Computed values

Cu15Al4 (P4/mmm, #123), biaxial ε_∥ = -3%, (001) plane
functional: r2SCAN
remark: doubtful
energy relative to the unstrained cell: 12.13 meV/atom

ordered Ge0.75Si0.25 (P-6m2, #187), uniaxial strain ∥ [0001]: -1%
functional: PBE
energy relative to the unstrained cell: 1.089 meV/atom
uniaxial stress, positive in tension: -1.493 GPa